Computed values

Co2VGe2 in I4/mmm by PBEsol → net magnetization 0.14 μB/atom
V2NbTa2C5 in R-3m, N_C center (next to 3 Nb and 3 V), 1 in every 20 substituted by HSE06 (remark: doubtful: the cells may differ in a second way, such as a distortion that only some of them made, so their differences needn't come from the stated change) → density of states within about 0.4 eV of the Fermi energy 0.259 states/eV per atom